| Compound | System | Method | Remark | Result |
|---|---|---|---|---|
| hydroxylated anatase TiO2(001), with 4.7 terminal OH per nm² | reaction O-Ti(NMe2)3* → O-Ti(NMe2)(NMeCH2)* + HNMe2 (hydrogen transfer between ligands; following O-H* + Ti(NMe2)4 → O-Ti(NMe2)3* + HNMe2; the grafted Ti is bonded to one O of the surface), 1.28 nm² cell | r²SCAN+rVV10 | the starting surface has a lower form | TS distance between the H and N atoms that become bonded 1.27 angstrom; TS distance between the Ti and C atoms that become bonded 2.22 angstrom; transition-state interatomic distance of the C–H bond broken in the reaction 1.55 angstrom; transition-state interatomic distance of the Ti–N bond broken in the reaction 2.08 angstrom; νi(TS), lower bound 1298 cm^-1 |
| hydroxylated monoclinic HfO2(001) surface bearing 7.6 bridging OH per nm² | reaction O-H* + O-Ta(NMe2)4* → (O)2Ta(NMe2)3* + HNMe2 (later ligand exchange; following O-H* + Ta(NMe2)5 → O-Ta(NMe2)4* + HNMe2; the grafted Ta is bonded to two O and one OH of the surface), simulation box cross-sectional area: 1.06 nm2 | r²SCAN+rVV10 | - | saddle-point distance R(H···N) of the bond formed in the reaction 1.48 angstrom; saddle-point distance R(O···H) of the bond broken in the reaction 1.11 angstrom; saddle-point distance R(Hf···N) of the bond broken in the reaction 2.28 angstrom; saddle-point distance R(Ta···N) of the bond broken in the reaction 3.74 angstrom; lower bound on the magnitude of the unstable-mode frequency at the transition state 653 cm^-1 |
| θ-phase TaN(0001) with one monolayer of NH occupying the lattice sites of the next N layer | reaction N-H* + Hf(NMe2)4 → N-Hf(NMe2)3* + HNMe2 (first ligand exchange), slab model with a 0.89 nm² lateral cell | r²SCAN+rVV10 | crowded by its periodic images; its electronic state is in doubt | TS distance between the H and N atoms that become bonded 1.38 angstrom; TS distance between the Hf and N atoms that become bonded 3.50 angstrom; transition-state interatomic distance of the N–H bond broken in the reaction 1.18 angstrom; transition-state interatomic distance of the Hf–N bond broken in the reaction 2.30 angstrom; νi(TS), lower bound 491 cm^-1 |
| bare Pd(111) | reaction N2H4 → NHNH2* + H* (dissociative adsorption), 1.05 nm² cell | r²SCAN+rVV10 | r2SCAN+rVV10's magnetism here may be an artefact | transition-state interatomic distance of the H–N bond broken in the reaction 1.61 angstrom; νi(TS), lower bound 779 cm^-1 |